## H abstraction from adsorbed 1,3-CHD by the Pt(111) surface to form cyclo[CH2CHCHCHCHCH]* and H*, chd: 1,3-cyclohexadiene
RPBE//rev-vdW-DF2 results
energy barrier for the surface reaction from the adsorbed initial state: 0.81 eV
Ea,app (from the gas-phase reactant): 0.07 eV

## bixbyite yttrium(III) oxide, point defect Cl_O, charge -1, spin 1, about C1 symmetry, nucleus: Y with 6 O at 2.23 to 2.37 Å, 3.53 Å from the atom with the most spin, mean of 2 alike
r2SCAN on HSE06 geometries results
remark: hardly checked against measurements for such a metal; the orbital term is left out, and may be large; the isotropic part lacks core polarization
isotropic part of the ⁸⁹Y hyperfine tensor: -11.1 MHz
anisotropic ⁸⁹Y hyperfine parameter b (A∥ = a + 2b): -1.74 MHz

## AlN (aluminium nitride), B_Al-B_Al complex, charge -1, spin 1/2, about C1 symmetry, nucleus: Al with 4 N at 1.89 to 1.92 Å, 3.1 Å from the atom with the most spin
PBEsol on HSE06 geometries results
remark: this charge is never the stable one; the isotropic part lacks core polarization
²⁷Al Fermi contact coupling A_iso: 29.3 MHz
²⁷Al anisotropic hyperfine constant b (A∥ = a + 2b): 1.54 MHz

## Si32P4O74 model of phosphosilicate glass with one phosphorus atom per eight silicon atoms, reaction P=O + HCl → P(Cl)-OH of one molecule with one P=O bond, at one 1.45 Å bond picked for a low transition state, with the attacked P bonded to 4 O, and the double bond's O to 1 P, before the molecule comes
r2SCAN+rVV10 results
remark: the glass is a bond-switching model
net charge on the attacked P by Bader partitioning: 3.78 e
Bader charge on the O atom of the double bond: -1.47 e

## fluorite calcium difluoride, boron interstitial migration, path: the lowest for long-range travel, charge -1
GGA-PBEsol results
remark: a rival form or path lies close; the supercell may bias an open shell's anisotropy; not checked against measurements
lowest slope of migration energy vs. tensile biaxial strain in the (001) plane among hop orientations: -63 meV/%
maximum ∂Em/∂ε_biax over orientations, (001) plane, tensile strain positive: 37 meV/%
minimum strain derivative of the migration barrier over orientations, uniaxial stress along [110] (tensile strain positive): -80 meV/%
(∂Em/∂ε)_max over orientations, uniaxial stress along [110], tension positive: 47 meV/%

## amorphous mixed oxide of indium, gallium and zinc in the atomic proportions 5:1:3, O atom (bonded to 1 In, 1 Ga and 2 Zn; 2.88 Å from the defect) at interstitial H (charge -1; as H on metal; nearest metals In at 1.8 Å, In at 2.0 Å, Zn at 2.5 Å, Zn at 2.7 Å and In at 2.9 Å)
LAK on r2SCAN geometries results
remark: such values missed their lab check; a learned potential made the glass; usually not the lowest form at this charge
¹⁷O quadrupole coupling C_Q (eQV_zz/h): -1.49 MHz

## amorphous Ga-Zn oxide (Ga:Zn = 2:1), O atom (bonded to 3 Ga; 3.29 Å from the defect) at an O vacancy holding two H (charge +2; as one H on metal and a hydroxyl; the missing O was bonded to 2 Ga and 2 Zn; nearest metals Ga at 1.9 Å, Zn at 1.9 Å, Ga at 2.4 Å, Zn at 2.5 Å and Zn at 3.3 Å)
r²SCAN results
remark: not checked against measurements; a learned potential made the glass; without the cell's charged background, about 0.2 eV higher per unit of positive charge; with the core hole its sign may differ
O 1s binding energy shift without final-state effects, relative to the O average in the defect-free film: 0.80 eV
initial-state O 1s core-level shift (CLS) from the same atom's binding energy in the pristine structure: -0.05 eV

## non-crystalline SiO2 carrying 4.1 OH per nm² of surface, Si atom (in I2Si; bonded to 2 I, and to 2 O of the surface) of the adsorbed product of the step O-H* + O-SiI3* → (O)2SiI2* + HI (earlier: SiI4 binds at O-H and loses I as HI), adsorbate coverage of 0.69 per nm²
r2SCAN ΔSCF on r2SCAN+rVV10 geometries results
remark: its lab check passed, but had no case like this; one small patch, and a learned potential made the glass; the surface is metastable, as it has a lower form; the product may have lower forms
Si 2p3/2 binding energy (referenced to the vacuum level of the adsorbate-free surface, calibrated to one measured line): 108.86 eV
Si 2p3/2 BE shift from the substrate signal: 0.00 eV
initial-state contribution to the Si 2p3/2 core-level shift relative to the substrate peak: 0.70 eV
final-state term of ΔEB(Si 2p3/2) relative to the substrate peak: -0.70 eV

## cyclo-C(CH2CH3)CH2CH2CHCH adsorbed on the Al/Ru-terminated RuAl(110) surface
rev-vdW-DF2 results
shortest adsorbate-to-substrate C–Ru bond distance: 2.14 Å
shortest adsorbate-to-substrate H–Ru bond distance: 1.90 Å
maximum C-C bond length within the adsorbate: 1.55 Å
intramolecular C–H bond length of the adsorbed species: 1.17 Å

## ScAl7N8 (Cm), point defect Au_i, ordered alloy, chemical potentials referenced to the elemental phases
HSE06 results
remark: a lower state may be missing; not checked against measurements
defect formation energy at the valence band maximum (q = -3): 21.36 eV

## CH3C(CH3)N* → CH3C(CH2)N* + H* on the Ni/Si-terminated NiSi(010) surface (lattice parameters b < a < c)
RPBE//rev-vdW-DF2 results
energy barrier for the surface reaction from the adsorbed initial state: 0.99 eV

## wet-etch step in which aqueous HF2⁻ breaks the Si-O bond of the SiO2 cluster model Si(OH)2F-OSi(OH)3, no additional explicit waters, 1 M etchant, associative pathway
ωB97M-V/C-PCM//B3LYP-D4 results
remark: this method missed its lab check; the change with temperature is unreliable; with so few waters the barrier may be far off
common logarithm of the transition-state theory (TST) rate per bond per second in 1 molar etchant at 80 °C: 7.3

## amorphous In-Ga-O with In:Ga = 1:1, O atom (bonded to 1 In and 2 Ga at 1.83 to 2.10 Å), pristine structure from quench run 7
LAK on r2SCAN geometries results
remark: such values missed their lab check; a learned potential made the glass
¹⁷O quadrupole coupling C_Q (eQV_zz/h): 4.82 MHz

## Si(100)-2×1 with both atoms of every dimer capped by a single H, reaction Si-H* + MnCp2 → Si-Mn(C5H5)* + CpH (ligand exchange on a hydrogen-ended surface), surface cell area 1.18 nm²
HSE06-D3(BJ)//r2SCAN+rVV10 with a ωB97M-V cluster correction results
remark: not checked against measurements; a higher saddle may lie on the way; a spin crossing wasn't calculated; its electronic state is in doubt; the path was followed in a higher electronic state; the saddle covers only a later part of the step
surface reaction barrier from the adsorbed reactant, E_act: 1.85 eV
overall reaction barrier, maximum energy rise from any state to a subsequent state, including product desorption: 1.85 eV

## Ir(111) covered by a quarter monolayer of fcc-hollow O in a (2×2) structure, band of the wag of CH2 bonded to C and Ir (one mode per cell) at the reacting site after the step Pt(MeCp)Me3 → C9H15Pt* + H* (Pt(MeCp)Me3 dissociates at a C-H bond of the ring's methyl), 1.0 nm² supercell
rev-vdW-DF2 results
remark: not checked against measurements; the product may have lower forms
absolute IR intensity A per cell (E-field perpendicular to the surface): 0.2 km/mol

## P63mc phase of AlN incorporating 3.0×10²¹ Ge atoms per cm³ in place of 6.25% of its Al atoms, neutral dopants in a periodic supercell, undoped r2SCAN lattice parameters, without SOC
LAK on r2SCAN geometries results
remark: not checked against measurements; its carriers are neither clearly free nor bound
dopant-induced VB edge shift (host-core reference): -0.055 eV
spectral weight retained by the valence band edge: 98 %
VBM weight on Ge: 1.0 %
difference in valence band edge energy between spin channels (minority minus majority): 0.031 eV

## H3PO4-assisted aqueous hydrolysis of the B-N bond in the boron nitride cluster model B(NH2)(OH)-NHB(NH2)2, associative pathway, 3 additional explicit waters, etchant concentration 1 mol/L
LC-ωPBE-D3(BJ)/SMD//B3LYP-D4 results
remark: this method missed its lab check; probably overstates the barrier, as another protonated group would leave first
largest free energy barrier at 25 °C measured from the reactants or any preceding minimum: 41.9 kJ/mol
common logarithm of the transition-state theory (TST) rate per bond per second in 1 molar etchant at 25 °C: 5.5

## volume diffusion of Pt in fcc Rh
GGA-PBEsol results
remark: the same calculation in r2SCAN missed its lab check
activation energy for migration of the Pt–vacancy pair on Rh sites: 2.05 eV

## amorphous Ga-Zn oxide (Ga:Zn = 1:1), Zn atom (neighbours O at 1.86, 2.02, 2.16 and 2.18 Å; nearest metal Zn at 2.87 Å; 2.42 Å from the defect) at an O vacancy (charge +2; the missing O was bonded to 1 Ga and 2 Zn; nearest metals Zn at 1.9 Å, Ga at 2.4 Å, Zn at 2.4 Å, Ga at 2.7 Å and Zn at 2.8 Å)
r2SCAN ΔSCF results
remark: not checked against measurements; a learned potential made the glass; without the cell's charged background, about 0.2 eV higher per unit of positive charge
Zn 2p core-level binding energy shift relative to the Zn average in the defect-free film: 0.72 eV

## interstitial H atom in amorphous InGaSnZnO of composition In:Ga:Sn:Zn = 2:1:1:2, averaged over O sites with 3 In + 1 Ga neighbours
r²SCAN results
remark: a learned potential made the glass; not checked against measurements
site energy relative to the O-site mean in charge state +1: 0.07 eV

## (Nd, Al) co-substituted perovskite SrTiO3 (1 Nd on Sr sites and 1 Al on Ti sites per 8 formula units), SQS, no configurational averaging, zero stress, space group: P1
DD-PBE0 on r2SCAN+rVV10 geometries results
remark: not checked against measurements; 4f levels left out
calculated bandgap energy: 3.51 eV

## amorphous In-Ga oxide (In:Ga = 2:1), O atom (bonded to 4 In; 3.93 Å from the defect) at interstitial H (charge -1; as a hydroxyl; nearest metals Ga at 2.6 Å, In at 2.7 Å, In at 2.7 Å, In at 2.8 Å and Ga at 3.0 Å)
r²SCAN results
remark: not checked against measurements; a learned potential made the glass; it may ionize in a larger cell; metals trap two of the electrons, and in HSE06 such forms are almost never as stable as charge +1; without the cell's charged background, about 0.2 eV higher per unit of positive charge; with the core hole its sign may differ
O 1s binding energy shift without final-state effects, relative to the O average in the defect-free film: 0.36 eV
initial-state O 1s core-level shift (CLS) from the same atom's binding energy in the pristine structure: -0.10 eV

## 3C-carborundum, point defect Co_Si, 3C, q = -1, S = 2, approx. D2d
r2SCAN on HSE06 geometries results
total spin population on the C atoms: 1.11 electrons
total spin population on the Co atoms: 2.63 electrons
total spin population on the Si atoms: 0.26 electrons

## amorphous In-Ga-Zn oxide (In:Ga:Zn = 2:1:3), O atom (bonded to 2 In and 1 Zn; 3.71 Å from the defect) at an O vacancy (charge +2; the missing O was bonded to 2 In and 1 Zn; nearest metals Zn at 2.3 Å, In at 2.3 Å, In at 2.8 Å, In at 3.1 Å and In at 3.2 Å)
HSE06 on r2SCAN geometries results
remark: such values missed their lab check; a learned potential made the glass
¹⁷O quadrupole coupling C_Q (eQV_zz/h): 4.18 MHz

## the reaction CH3NHCH2CH2N(CH3)CH3* → CH3N(CH3)CH2CH2NCH3* + H* on NiAl(100)
non-spin-polarized r2SCAN+rVV10//rev-vdW-DF2 in VASP results
remark: the same calculation in rev-vdW-DF2 missed its lab check; these minima needn't be the lowest
forward barrier height from the neighboring reactant-side minimum to the saddle point: 0.792 eV
reverse activation barrier from the local minimum immediately after the transition state: 1.155 eV

## HfZrO4 (hafnium zirconate) (P-1), point defect Re_Zr, alloy with an ordered atomic arrangement
r²SCAN results
shortest Re–O bond length, q = -3: 2.07 Å
distance of the Re atom from the lattice site, charge -3: 0.69 Å
shortest Re–O bond length, q = -4: 2.03 Å
distance of the Re atom from the lattice site, charge -4: 0.58 Å
shortest Re–O bond length, q = -5: 2.08 Å
distance of the Re atom from the lattice site, charge -5: 0.61 Å

## Zr-substituted 2H-MoTe2 (P63/mmc, 4.17% of Mo replaced, N_Zr = 5.4×10²⁰ cm⁻³), bulk layered crystal, periodic neutral dopants, undoped r2SCAN+rVV10 lattice, site symmetry mm2, no SOC
LAK on r2SCAN+rVV10 geometries results
remark: not checked against measurements; another form is close in energy, and other methods may prefer it
ΔE on doping (lowest sublevel of the split CB edge, majority spin): -0.274 eV
spectral weight carried by the lowest component of the split majority-spin conduction band edge: 12 %
2nd-lowest majority-spin CBM sublevel shift (doped minus undoped): -0.011 eV
second-lowest split CB-edge level spectral weight, majority spin: 28 %
majority-spin shift of the third-lowest conduction-band-edge sublevel upon doping: 0.052 eV
third-lowest split CB-edge level spectral weight, majority spin: 49 %

## monoclinic ZrO2 (P21/c), Ga on Zr's site next to interstitial F, charge -1, spin 1/2, about C1 symmetry, nucleus: F with 3 Zr at 2.15 to 2.68 Å and 3 O at 2.38 to 2.45 Å, part of the defect, 2.38 Å from the atom with the most spin
HSE06 results
remark: this charge is never the stable one; in a test radical the isotropic part was over 25% off the all-electron value
¹⁹F isotropic hfc constant: -7.25 MHz
¹⁹F dipolar hyperfine coupling T (A∥ = A_iso + 2T): -2.96 MHz

## monoclinic gallia, Al_Ga-Va_O complex, Ga site with 6 O neighbours at a mean 2.00 Å and O site with 3 Ga neighbours at a mean 1.87 Å, magnetic moment 1 μ_B at q = +1 and 0 μ_B at q = 0, metastable configuration at q = +1
DD-r2SCAN results
remark: one charge is never the lowest (negative U); the pair isn't bound at some charges; the host also self-traps holes; such values missed their lab check
classical (Franck-Condon) emission energy for radiative hole capture at charge 0: 1.44 eV
E_abs for hole photoemission to the valence band from q = +1 (vertical): 4.34 eV

## amorphous mixed oxide of indium, gallium and zinc in the atomic proportions 10:1:1, In atom (bonded to 5 O; 3.91 Å from the defect) at an O vacancy (charge +2; the missing O was bonded to 4 In; nearest metals In at 2.1 Å, In at 2.2 Å, In at 2.5 Å, In at 2.7 Å and In at 3.0 Å)
r²SCAN results
remark: not checked against measurements; a learned potential made the glass; includes a lasting rearrangement of the glass; without the cell's charged background, about 0.2 eV higher per unit of positive charge; with the core hole its sign may differ
In 1s binding energy shift without final-state effects, relative to the In average in the defect-free film: 0.11 eV
initial-state In 1s core-level shift (CLS) from the same atom's binding energy in the pristine structure: -0.06 eV

## reaction 13 Al(CH3CH(CH2)CH3)3(g) + 9 Cu(P(CH3)3)Cp(g) → Cu9Al4(s) + 9 Al(CH3CH(CH2)CH3)2Cp(g) + 21 CH3C(CH2)CH3(g) + 9 P(CH3)3(g) + 21/2 H2(g)
CCSD(T) with measured sublimation enthalpies and rev-vdW-DF2's formation energy of the solid results
enthalpy change of the reaction at 298 K: 10.22 eV

## O vacancy with 2 N in place of 2 O beside it near the interface of amorphous Al2O3 on ZnO(11-20), 0.5 angstroms inside the Al2O3 (amorphous) from interface 1
TASK results
remark: one site in one model; one charge is only metastable; a nearby site is lower; a lower state of another sort isn't counted; the same calculation in HSE06 missed its lab check
Et − Ev (+2/+1), ZnO: -1.10 eV